First-principles data

HfV2C2N [#156] (on the lattice of HfTi2C2N) was studied in optB86b-vdW, where its density of states within about 0.2 eV of the Fermi level equals 0.421 states/eV per atom. HgCd2Sn2Te5 [#44] was studied in r2SCAN+SOC (remark: doubtful), where its density of states within about 0.2 eV of the Fermi level equals 0.251 states/eV per atom. V3Fe [#223] (-1.5% biaxial strain in the (001) plane) was studied in hybrid DFT (HSE06), where its density of states within about 0.2 eV of the Fermi level equals 0.544 states/eV per atom, its energy relative to the unstrained cell equals 9.408 meV/atom and its mean in-plane stress, positive in tension equals -8.450 GPa. In2AgSn2 [P3m1] was studied in LAK, where its density of states within about 0.2 eV of the Fermi level equals 0.444 states/eV per atom. Zr2N2Te [#194] (+2% biaxial strain in the (0001) plane, other dimensions held) was studied in MS-PBEl, where its density of states within about 0.2 eV of the Fermi level equals 0.100 states/eV per atom, its energy relative to the unstrained cell equals 12.34 meV/atom and its mean in-plane stress, positive in tension equals 5.992 GPa. Within PBEsol+SOC, InCoF6 [#148] is found to have a density of states within about 0.2 eV of the Fermi level of 0.776 states/eV per atom, a largest spin moment on one atom of 3.101 μB and a largest orbital moment on one atom, in size of 0.268 μB. SnAgSb [#129] was studied in DFT (r2SCAN), where its density of states within about 0.2 eV of the Fermi level equals 0.313 states/eV per atom. Within LDA+SOC, CaLaZn [#107] is found to have a density of states within about 0.2 eV of the Fermi level of 0.891 states/eV per atom and a mean Fermi velocity of 2.678 10⁵ m/s. V2Ag3Zn [#123] (on the lattice of V2Pt3Zn) was studied in optB88-vdW, where its density of states within about 0.2 eV of the Fermi level equals 0.960 states/eV per atom. Within r2SCAN+rVV10, NbBSe [#166] is found to have a density of states within about 0.2 eV of the Fermi level of 0.207 states/eV per atom. YScGa2N4 [P4/mmm] (on the lattice of YScIn2N4) was studied in DFT (r2SCAN), where its density of states within about 0.2 eV of the Fermi level equals 0.111 states/eV per atom. Within hybrid DFT (HSE06), Si5C3 [#160] (+1% uniaxial strain along [0001]) is found to have a density of states within about 0.2 eV of the Fermi level of 0.147 states/eV per atom, an energy relative to the unstrained cell of 1.791 meV/atom and a uniaxial stress, positive in tension of 4.378 GPa.